According to r2SCAN + SOC, tetragonal VNiRuGe in I-4m2, tetragonal has a magnetic anisotropy constant of 0.19 MJ/m³, a magnetic anisotropy energy of 0.059 meV per magnetic atom, a magnetic anisotropy field of 2.1 T, a magnetic hardness parameter of 2.20 and a bound on the energy product of 10 kJ/m³.

At the r2SCAN + SOC level, orthorhombic Fe5Co6Rh in Cmmm, orthorhombic shows a magnetic anisotropy constant of 0.11 MJ/m³ and a magnetic anisotropy energy of 0.0086 meV per magnetic atom.

At the r2SCAN + SOC level, hexagonal CrSeS in P-6m2, hexagonal shows a magnetic anisotropy constant of -1.08 MJ/m³ and a magnetic anisotropy energy of -0.38 meV per magnetic atom.

According to r2SCAN + SOC, tetragonal VFe6Al in P4/mmm, tetragonal has a magnetic anisotropy constant of 0.43 MJ/m³, a magnetic anisotropy energy of 0.037 meV per magnetic atom, a magnetic anisotropy field of 0.70 T, a magnetic hardness parameter of 0.48 and a bound on the energy product of 473 kJ/m³.

At the r2SCAN + SOC level, monoclinic CoAuTe4 in P2/m, monoclinic shows a magnetic anisotropy constant of 0.018 MJ/m³ and a magnetic anisotropy energy of 0.017 meV per magnetic atom.

At the r2SCAN + SOC level, orthorhombic WCoNi in Imm2, orthorhombic shows a magnetic anisotropy constant of 1.83 MJ/m³ and a magnetic anisotropy energy of 0.42 meV per magnetic atom.

According to r2SCAN + SOC, monoclinic Ni2Pd8Ag in C2/m, monoclinic has a magnetic anisotropy constant of 0.45 MJ/m³, a magnetic anisotropy energy of 0.23 meV per magnetic atom, a magnetic anisotropy field of 3.5 T, a magnetic hardness parameter of 2.31 and a bound on the energy product of 21 kJ/m³.

According to r2SCAN + SOC, tetragonal MnNi4Pt4 in I4/mmm, tetragonal has a magnetic anisotropy constant of -4.80 MJ/m³ and a magnetic anisotropy energy of -0.71 meV per magnetic atom.

According to r2SCAN + SOC, HfMnCo2 in P4/mmm has a magnetic anisotropy constant of 0.15 MJ/m³ and a magnetic anisotropy energy of 0.017 meV per magnetic atom.

According to r2SCAN + SOC, tetragonal VFeIr2 in P4/mmm, tetragonal has a magnetic anisotropy constant of 3.19 MJ/m³, a magnetic anisotropy energy of 0.53 meV per magnetic atom, a magnetic anisotropy field of 19 T, a magnetic hardness parameter of 4.76 and a bound on the energy product of 35 kJ/m³.

According to r2SCAN + SOC, orthorhombic Co3B in Pnma, orthorhombic has a magnetic anisotropy constant of 1.14 MJ/m³, a magnetic anisotropy energy of 0.087 meV per magnetic atom, a magnetic anisotropy field of 2.1 T, a magnetic hardness parameter of 0.89 and a bound on the energy product of 355 kJ/m³.

According to r2SCAN + SOC, orthorhombic Ti2Co2Sn in Cmmm, orthorhombic has a magnetic anisotropy constant of 0.21 MJ/m³ and a magnetic anisotropy energy of 0.051 meV per magnetic atom.